Within r²SCAN+rVV10, the reaction In-O-H* + Zr(NMe2)4 → In-O-Zr(NMe2)3* + HNMe2 (next cycle's ligand exchange; following O-H* + InMe3 → O-InMe2* + CH4 and then O-InMe2* + H2O → O-InMe(OH)* + CH4 and then O-InMe(OH)* + H2O → O-In(OH)2* + CH4; the grafted In is bonded to one O and one OH of the surface) on α-cristobalite SiO2(101) with 4.9 single silanols per nm² (1.63 nm² cell) (remark: the starting surface has a lower form) is found to have a new Zr-O bond length in the product of 1.91 angstrom.